Calculations on KSn2PCl6 (No. 123) (fixed RbSn2PCl6 cell) with DFT (PBEsol) yield a mean nearest-neighbour (NN) spacing of 2.867 Å and a mean distance between the potassium site and the 12 closest atoms of 3.612 Å. Calculations on In2AlP2Sb (No. 156) (fixed In2AlAs2Sb cell) with DFT (PBEsol) yield a mean nearest-neighbour (NN) spacing of 2.562 Å and a mean distance between the phosphorus site and the 4 closest atoms of 2.576 Å. With PBE+D3(BJ), we obtain for Hf3S4Se2 (P-3m1) (+2% biaxial strain in the (0001) plane, other dimensions held) a mean nearest-neighbour (NN) spacing of 2.596 Å, a shortest Se–X distance (X in the first shell) of 2.666 Å and a first-shell Se bond distance (max.) of 2.666 Å. With DFT (PBEsol), we obtain for YScAlN3 (No. 44) (fixed YScGaN3 cell) a mean nearest-neighbour (NN) spacing of 2.178 Å and a mean distance between the aluminum site and the 6 closest atoms of 2.213 Å. Calculations on LiPtO6Cl (No. 149) (fixed LiNiO6Cl cell) with DFT (PBE) yield a mean nearest-neighbour (NN) spacing of 1.787 Å and a mean distance between the platinum site and the 6 closest atoms of 1.945 Å. Calculations on W2GeSiO8 (No. 47) (sheared by +4.5% between the [001] and [100] axes) with DFT (PBE) yield a mean nearest-neighbour (NN) spacing of 1.891 Å, a shortest O–X distance (X in the first shell) of 1.830 Å and a first-shell O bond distance (max.) of 2.029 Å. Calculations on a sheet of CoSBr with DFT-LDA yield a mean nearest-neighbour (NN) spacing of 2.243 Å, a geometric thickness (center to center of the outermost atoms) of 5.329 Å, a lattice parameter along the a axis of 3.324 Å, a lattice constant b of 4.293 Å and a mean distance between the cobalt site and the 6 closest atoms of 2.254 Å. With DFT (PBEsol), we obtain for W2MoO9 (No. 65) ((001) plane strained biaxially by +3.6%, remaining dimensions unchanged) a mean nearest-neighbour (NN) spacing of 1.929 Å, a shortest Mo–X distance (X in the first shell) of 1.901 Å and a first-shell Mo bond distance (max.) of 1.956 Å. Calculations on sodium oxide (Na2O) (No. 225) (sheared by +3% between the [001] and [110] axes) with DFT (PBEsol) yield a mean nearest-neighbour (NN) spacing of 2.365 Å, a shortest O–X distance (X in the first shell) of 2.365 Å and a first-shell O bond distance (max.) of 2.425 Å. With r2SCAN meta-GGA, we obtain for ZrSe (No. 194) (fixed ZrTe cell) a mean nearest-neighbour (NN) spacing of 2.931 Å and a mean distance between the selenium site and the 6 closest atoms of 2.931 Å. With DFT (PBEsol), we obtain for RbAu (Pm-3m) (-4.5% biaxial strain in the (001) plane, other dimensions held) a mean nearest-neighbour (NN) spacing of 3.382 Å, a shortest Rb–X distance (X in the first shell) of 3.382 Å and a first-shell Rb bond distance (max.) of 3.382 Å. Calculations on InAl3O6 (No. 8) ((001) plane strained biaxially by +1%, remaining dimensions unchanged) with DFT (PBE) yield a mean nearest-neighbour (NN) spacing of 1.841 Å, a shortest O–X distance (X in the first shell) of 1.760 Å and a first-shell O bond distance (max.) of 2.214 Å. Calculations on SnSiGeAs4 (No. 3) ((001) plane strained biaxially by -1.5%, remaining dimensions unchanged) with DFT (PBE) yield a mean nearest-neighbour (NN) spacing of 2.462 Å, a shortest Ge–X distance (X in the first shell) of 2.483 Å and a first-shell Ge bond distance (max.) of 2.512 Å. Calculations on a sheet of ZrSnS4 (+3% in-plane uniaxial strain perpendicular to the shortest lattice vector, other dimensions fixed) with DFT (PBEsol) yield a mean nearest-neighbour (NN) spacing of 2.547 Å, a geometric thickness (center to center of the outermost atoms) of 2.874 Å, a shortest Zr–X distance (X in the first shell) of 2.545 Å and a first-shell Zr bond distance (max.) of 2.641 Å. Calculations on Mg2As2O7 (C2/m) (on the lattice of Cd2As2O7) with DFT (PBEsol) yield a mean nearest-neighbour (NN) spacing of 1.814 Å and a mean distance between the magnesium site and the 6 closest atoms of 2.258 Å. Calculations on In5P2As3 (No. 44) ((010) plane strained biaxially by +1.5%, remaining dimensions unchanged) with r2SCAN meta-GGA yield a mean nearest-neighbour (NN) spacing of 2.613 Å, a shortest In–X distance (X in the first shell) of 2.583 Å and a first-shell In bond distance (max.) of 2.666 Å.